Al2CaCu4Hf (P-6m2) | PBEsol | density of electronic states g(E) within roughly 0.2 eV on either side of the Fermi level 0.459 states/eV per atom | isotropic shear modulus μ (Hill approximation) 49.62 GPa | Young's modulus E in the Hill approximation 125.0 GPa | elastic tensor component C11 194.7 GPa | elastic tensor component C12 71.84 GPa | elastic tensor component C13 47.04 GPa
ordered BaCaSi0.5Ge0.5S4 (Pm) | evGW0@r²SCAN | calculated energy gap 4.5 eV
fcc Cu, +1% axial strain in the [001] direction | AM05 | calculated energy gap 0.0 eV [expt.: unstrained Cu (Fm-3m): band gap = 0 eV (a metal, no gap)]
CdO4Sc2 (R3m) | PBEsol | directional harmonic mean hole mass ⟨1/mh*⟩⁻¹ 1.319 m_0 | isotropic shear modulus μ (Hill approximation) 34.28 GPa | Young's modulus E in the Hill approximation 95.65 GPa | elastic tensor component C11 219.4 GPa | elastic tensor component C12 142.1 GPa
BiBrCdS2 (C2/m) | LDA | ΔEf -0.7 eV per atom
Sr3AsCl3 (Pm-3m) | PBEsol | conduction-band effective mass 0.40 m_0
CuInGa4S8 (P-42m) | r2SCAN (remark: without LO-TO splitting) | highest Γ-point phonon frequency 384 cm-1
Mo4ScTa (F-43m) | HSE06 | calculated energy gap 0.0 eV
NbWS4 (Amm2) | vdW-DF-cx | mean atomic volume 18 Å³ per atom
IrRbS2 (R3m) | PET-MAD-S 1.6 (machine-learned potential) | maximum zone-centre vibrational frequency of the computational cell 339.0 cm-1
cubic antiperovskite Ca3OSn | rMS-RPBEl | calculated energy gap 0.1 eV
SrMg5 (P6/mmm) | r²SCAN+SOC | density of electronic states g(E) within roughly 0.2 eV on either side of the Fermi level 0.539 states/eV per atom